DFT results

α-cristobalite SiO2(101) with 4.9 single silanols per nm², reaction O-H* + Pd(acac)2 → O-Pd(acac)* + Hacac (first ligand exchange), 1.63 nm² cell | r2SCAN+rVV10 (remark: so low a frequency is only rough) | lower limit of the transition-state imaginary vibrational frequency: 87 cm^-1
hydroxylated bixbyite In2O3(111) (3.4 bridging OH nm⁻²), etch step *In + *OH + HF(g) + NH3(g) → *In-F + H2O(g) + NH3(g) (HF turning OH into H2O, with NH3 as the proton's relay), 1.78 nm² surface cell | r2SCAN+rVV10 (remark: the saddle covers only a later part of the step; so low a frequency is only rough) | lower limit of the transition-state imaginary vibrational frequency: 101 cm^-1
Si(111):H (1 H per top Si), etch step (*Si)GeCl3 + HF(g) + H2O(g) → *SiH + GeCl3F(g) + H2O(g) (HF breaking the last Ge-Si back bond, with H2O as the proton's relay), 1.15 nm² surface cell | r2SCAN+rVV10 | lower limit of the transition-state imaginary vibrational frequency: 1123 cm^-1
clean InP(110), reaction As(CH3)3(g) → As(CH3)2* + CH3* (dissociative adsorption; As(CH3)2 goes to the P atom and CH3 to the In atom) at two bonded surface atoms (bare In and bare P), 1.47 nm² cell | r2SCAN+rVV10 (remark: so low a frequency is only rough) | lower limit of the transition-state imaginary vibrational frequency: 184 cm^-1
hydroxylated wurtzite ZnO(0001), with 5.6 bridging OH per nm², reaction O-H* + O-ZnCl* → (O)2Zn* + HCl (later ligand exchange; following O-H* + ZnCl2 → O-ZnCl* + HCl; the grafted Zn is bonded to one O and one OH of the surface), 1.08 nm² cell | r2SCAN+rVV10 (remark: the polar slab has an unscreened field; the saddle may be that of another motion; so low a frequency is only rough) | lower limit of the transition-state imaginary vibrational frequency: 133 cm^-1
Ge(111):H (1 H per top Ge), etch step (*Ge)GeH2Cl → *GeCl + GeH2(g) (GeH2 leaving), 1.25 nm² surface cell | r2SCAN+rVV10 (remark: the saddle covers only part of the step; so low a frequency is only rough) | lower limit of the transition-state imaginary vibrational frequency: 51 cm^-1